| Crystal | Symmetry | Functional | Lowest optical phonon frequency at Γ (imaginary shown as negative) [cm^-1] |
|---|---|---|---|
| Ti3PtSi4 | Pm | MACE-MPA-0 (machine-learned potential) | 69.38 |